First-principles data

| crystal | system | functional | remark | result |
|---|---|---|---|---|
| NiCl on Al/Ni-terminated NiAl(110) with 7.5 preadsorbed AlCl per nm² | 0.94 nm² surface supercell | RPBE//rev-vdW-DF2 | the same calculation in rev-vdW-DF2 missed its lab check on clean surfaces; the layer rearranges into a higher form than its reference, and a lower one may exist | formation energy (against Ni(s), HCl(g) and H2(g)) 0.56 eV; change in adsorption energy from the clean surface (positive if weaker) 0.78 eV |
| nitrogen-on-oxygen substitutional defect in amorphous indium-gallium-zinc oxide (In:Ga:Zn molar ratio of 2:1:2) | where the host O had bonds of 1.90 Å to Ga and 2.04 and 2.11 Å to In, Fermi level at the bottom of the conduction band, with respect to 1/2 N2 and 1/2 O2 | DFT-HSE06 | a learned potential made the glass; not checked against measurements, and a related check on crystals missed; a single hole may be bound too weakly; one site in one model | formation energy (charge 0) 4.76 eV |
| Ta((CH3)3CNH)(NH) adsorbed on N-terminated ε-TaN(10-11) | - | RPBE//rev-vdW-DF2 | the same calculation in rev-vdW-DF2 missed its lab check | formation energy (against Ta(s), CH4(g), NH3(g) and H2(g)) 2.10 eV |
| Mo(NH)Cl5 adsorbed on the Mo/N-terminated (001) surface of β-Mo2N | - | RPBE//rev-vdW-DF2 | the same calculation in rev-vdW-DF2 missed its lab check; some starts fell apart, so it may be short-lived | formation energy (against Mo(s), HCl(g), NH3(g) and H2(g)) -3.15 eV |
| Ru(dmbd)(CO) adsorbed on Ru/Si-terminated CsCl-type RuSi(110) | dmbd: 2,3-dimethylbutadiene | optB88-vdW//rev-vdW-DF2 | the same calculation in rev-vdW-DF2 missed its lab check | formation energy (against Ru(s), CH4(g), H2O(g) and H2(g)) 5.73 eV |
| SiH2N(CH3)2 adsorbed on Mo(111) | - | RPBE//rev-vdW-DF2 | the same calculation in rev-vdW-DF2 missed its lab check | formation energy (against CH4(g), NH3(g), SiH4(g) and H2(g)) -0.09 eV |
| AlH* on Al/Co-terminated CoAl(110) | - | RPBE//rev-vdW-DF2 | the same calculation in rev-vdW-DF2 missed its lab check | formation energy (against Al(s) and H2(g)) -0.86 eV |
| an N vacancy near the interface of Al2O3 on GaN(0001) | 1.5 Å into the GaN from interface 1, the Ga face, (0001), of GaN against Al2O3, at a site bonded to 4 Ga, Fermi level at the VBM of GaN, against N2 molecules | DFT-HSE06 | one site in one model; not converged with the cell's size; not checked against measurements | formation energy (charge -2) 10.87 eV; formation energy (charge -3) 14.93 eV |
| F on O's site in amorphous In-Ga-Zn oxide (In:Ga:Zn = 3:2:1) | at an O site originally bonded to In at 2.08 Å, In at 2.13 Å, In at 2.27 Å, Fermi level at the conduction band minimum, against ½F2 and ½O2 | DFT-r2SCAN | a learned potential made the glass; not checked against measurements; one site in one model; in a larger cell the conduction band may take its electrons | formation energy (charge -1) -0.20 eV |
| F on O's site in amorphous In-Zn oxide (In:Zn = 2:1) | at an O site originally bonded to In at 2.13 Å, In at 2.17 Å, In at 2.18 Å, In at 2.24 Å, Fermi level at the conduction band minimum, against ½F2 and ½O2 | HSE06 (relaxed in HSE06) | a learned potential made the glass; not checked against measurements; one site in one model; the glass itself moved as HSE06 relaxed it | formation energy (charge +1) -1.49 eV |
| O-site vacancy in an amorphous InGaZnO4 model cooled at 3 K/ps | mean over sites, E_F = E_CBM, vs. ½O2 | HSE06 (relaxed in HSE06) | a learned potential made the glass; not checked against measurements; some of its traps are shallow in r2SCAN, and may ionise in a larger cell | formation energy (charge 0) 3.50 eV |
| an O vacancy near the interface of Al2O3 on Si(001) | 4.3 Å into the amorphous Al2O3 from interface 1, the upper (001) face of Si against Al2O3, at a site bonded to 3 Al, Fermi level at the VBM of Si, against O2 molecules | DFT-HSE06 | one site in one model; not checked against measurements | formation energy (charge 0) 6.43 eV |
| Rh(C2H4) adsorbed at the Si-terminated (011) face of MnP-structured RhSi, with axes b < a < c | - | r²SCAN+rVV10//rev-vdW-DF2 | the same calculation in rev-vdW-DF2 missed its lab check | formation energy (against Rh(s), CH4(g) and H2(g)) 1.58 eV |
| CCHCCO adsorbed on Ru(10-15) | - | optB88-vdW//rev-vdW-DF2 | the same calculation in rev-vdW-DF2 missed its lab check | formation energy (against CH4(g), H2O(g) and H2(g)) 4.49 eV |
| CCCH2CHO adsorbed on the W(110) surface | - | optB88-vdW//rev-vdW-DF2 | the same calculation in rev-vdW-DF2 missed its lab check | formation energy (against CH4(g), H2O(g) and H2(g)) 2.32 eV |
| Al(CH3CH(CH2)CH3)Cl adsorbed on Al-terminated θ-CuAl2(001) | - | optB88-vdW//rev-vdW-DF2 | the same calculation in rev-vdW-DF2 missed its lab check | formation energy (against Al(s), CH4(g), HCl(g) and H2(g)) 0.00 eV |